{"formula": "W2Nb2S4Te3Se", "sg": "Pm", "xc": "DFT (LDA)", "remark": "doubtful: it includes the strain energy of another functional's geometry", "formation energy referenced to the R3m phases of WNbS2Se2 and WNbS2Te2 [meV atom⁻¹]": -0.290}